Computed values

| Crystal | Space group | Theory | K0 [GPa] |
|---|---|---|---|
| LiSn2Te3 | No. 71 | r²SCAN+rVV10 | 41 |
| LaZr2Si | No. 86 | r2SCAN meta-GGA | 79 |
| SrHo2Te4 | Pnma | r²SCAN+rVV10 | 46 |
| Y7Cu15ZnTaO32 | No. 1 | r²SCAN+U | 179 |
| Hf5Pt2Cu3In3Sn2 | R3m | r²SCAN+rVV10 | 132 |
| Zn5Ni24FeO30 | No. 12 | r²SCAN+U | 208 |
| CuNbO3 | No. 161 | r²SCAN+U | 171 |
| BeHfO3 | Pnma | r2SCAN meta-GGA | 200 |
| Hf4CN3 | No. 221 | r2SCAN meta-GGA | 275 |
| Y7ThN8 | No. 123 | r2SCAN meta-GGA | 172 |
| Ti3W4C7 | No. 146 | r2SCAN meta-GGA | 328 |
| Li3Ag2AuGa6O12 | No. 12 | r2SCAN meta-GGA | 149 |
| La4Ni3Ir | No. 6 | r2SCAN meta-GGA | 62 |
| Rb3As2Cl9 | No. 164 | r²SCAN+rVV10 | 19 |
| BeZnSi2As4 | No. 7 | r2SCAN meta-GGA | 80 |
| Ta3NbN4 | No. 187 | r2SCAN meta-GGA | 354 |